Computed values

formula; space group; functional; mean electron mass [electron masses]
HgCd2Mg2SeTe4; C2; DFT-LDA; 0.08
AlAg2BO4; I-4; r²SCAN; 0.39